DFT results

With PET-OMat-S (machine-learned potential), we obtain for Ni2OSe in No. 166 a lowest Γ-point phonon frequency excluding acoustic modes (imaginary reported as negative) of 132.1 cm^-1.